Simulation summary

The (101) surface plane of Mo2Ni intermetallic (I4/mcm) (3.7 Å thick film) was studied in r²SCAN, where its work function φ equals 4.44 eV.
Within HSE06, the (0001) surface plane of Ti2Pd2Sn intermetallic (R-3m) (14.2 Å thick film) is found to have a work function φ of 3.59 eV.
A (001) film of EuVO4 (about 11 Å thick, with Se for the outermost O) was studied in HSEsol (remark: doubtful: the run may have ended in a false, metastable or unconverged electronic or spin state), where its work function φ equals 5.19 eV.
A (100) surface slab of Nb2In5 intermetallic (about 10 Å thick, with zinc in place of the outermost indium) was studied in PBEsol, where its work function φ equals 4.21 eV.
The (110) surface plane of ScIrBi intermetallic (F-43m) (4.5 Å thick film) was studied in vdW-DF3-opt1, where its work function φ equals 4.09 eV.
Within PBEsol, the (010) surface plane of SrMgAgAl2 intermetallic (Imm2) (9.0 Å thick film) is found to have a work function φ of 3.32 eV.
Nb on the Zr site (next to 6 S) in a sheet of Hf3Zr2S8Te2 (1-in-4 replacement) was studied in PBEsol, where its work function φ equals 5.14 eV.
Si substituting for Ga in a sheet of Mn2Ga2Se5 (12.5% Si) was studied in LDA (remark: not the ground state; doubtful), where its work function φ equals 4.00 eV.
The (110) surface of CoPt4Ni (P4/mmm) (7.7 Å film) was studied in AM05, where its work function φ equals 5.21 eV.
The (100) surface plane of Ti2Ni2CuAl5 intermetallic (P4/mbm) (17.4 Å thick film) was studied in HSE12, where its work function φ equals 4.45 eV.
Within PBEsol, the (10-10) surface plane of ZrPdSn intermetallic (P6_3/mmc) (12.1 Å thick film) is found to have a work function φ of 4.82 eV.
the NbWSi2C4 (11-20) surface (P3m1) (4.7 Å thick film) was studied in HISS, where its work function φ equals 4.30 eV.